DFT results

Ce2PuZrN4 [P2/m] | HSE06 hybrid DFT | theoretical band gap: 0.00 eV
C18H14BrN [P1] | r2SCAN+rVV10 | electron mass (at 4° from [1−11]): 3.4 m_e | electron mass (at 28° from the normal to the bc plane): 25 m_e
Y3RhPt2 [Cmmm] | r2SCAN meta-GGA | reflectance (450 nm): 38 % | reflectance (550 nm): 47 % | reflectance (633 nm): 54 % | reflectance (650 nm): 56 %
CaAuZn2Sn [I4mm] | r2SCAN meta-GGA | bulk modulus: 68 GPa
Bi3Sb [R3m] | r2SCAN+rVV10 | absorption of a small sphere in water (400 to 700 nm): 6.8 μm²/μm³ | absorption of a small sphere in water (700 to 1350 nm): 2.0 μm²/μm³
Ca4CuZn [P4/mmm] | r2SCAN meta-GGA | interband ε2 (3 eV): 3.7 | interband ε2 (5 eV): 3.4
VMnGa [P63/mmc] | r2SCAN meta-GGA | quadrupole coupling size (Mn): 27.2 MHz | highest NQR line (Mn): 8.16 MHz | field gradient Vzz (Ga): 5.68 ×10²¹ V/m² | field gradient's asymmetry (Ga): 0.00 | quadrupole coupling size (Ga): 23.5 MHz | highest NQR line (Ga): 11.7 MHz
C7H6FNO [P21/c] | r2SCAN+rVV10 | field gradient Vzz (O): -13.1 ×10²¹ V/m² | field gradient's asymmetry (O): 0.61 | quadrupole coupling size (O): 8.13 MHz | highest NQR line (O): 2.29 MHz | field gradient Vzz (N): -5.79 ×10²¹ V/m² | field gradient's asymmetry (N): 0.37